Task: estimate the HSE06 ΔSCF on r2SCAN+rVV10 geometries result for a surface Hf atom (bonded to 6 O, and to Br of the adsorbate; 1.6 Å below the adsorbate-free surface's top heavy atom; one of 3 alike) beside reacted SiBr4 (split into Br3Si (on Hf and O) and Br (on Hf)) on monoclinic HfO2(-111) hydroxylated to 2.3 bridged and 2.3 terminal OH groups/nm² (surface concentration Γ = 0.76 nm⁻²) (remark: its lab check passed, but had no case like this; its calibration, in a metal, may not carry over; other products may be lower; less sure for a transition metal in a compound).
Answer: Hf 4f7/2 core-level binding energy (CLBE, from the surface's pre-adsorption vacuum level, aligned to one measured peak) 21.61 eV

Task: estimate the r2SCAN ΔSCF on r2SCAN+rVV10 geometries result for a Hf atom (in Cl3Hf; bonded to 3 Cl, and to 3 O of the surface) of reacted HfCl4 (split into Cl3Hf (on In and O) and Cl (on In)) on bare (111) slab of bixbyite-phase In2O3 (surface concentration Γ = 0.56 nm⁻²) (remark: its lab check passed, but had no case like this; its calibration, in a metal, may not carry over; other products may be lower; less sure for a transition metal in a compound).
Answer: Hf 4f7/2 core-level binding energy (CLBE, from the surface's pre-adsorption vacuum level, aligned to one measured peak) 22.17 eV

Q: What does PBEsol ΔSCF on r2SCAN+rVV10 geometries give for a Hf atom (in C9H24HfN3; bonded to 3 N, and to 2 N of the surface) of reacted Hf(NEtMe)4 (split into C9H24HfN3 (on Al and N) and C3H8N (on Al)) on bare AlN(10-10) surface (surface concentration Γ = 0.59 nm⁻²) (remark: its lab check passed, but had no case like this; its calibration, in a metal, may not carry over; other products may be lower; less sure for a transition metal in a compound)?
A: The Hf 4f7/2 core-level binding energy (CLBE, from the surface's pre-adsorption vacuum level, aligned to one measured peak) is 20.96 eV.

Q: What does PBEsol ΔSCF on r2SCAN+rVV10 geometries give for a Hf atom (bonded to 10 C and 2 Cl) of intact adsorbed HfCp2Cl2 on bare TiN(100) surface (surface concentration Γ = 0.86 nm⁻²) (remark: its lab check passed, but had no case like this; its calibration, in a metal, may not carry over; a charge-transfer final state, so the main line may lie higher; less sure for a transition metal in a compound)?
A: The Hf 4f7/2 BE (vs. EF, one-point calibration to experiment) is 15.63 eV.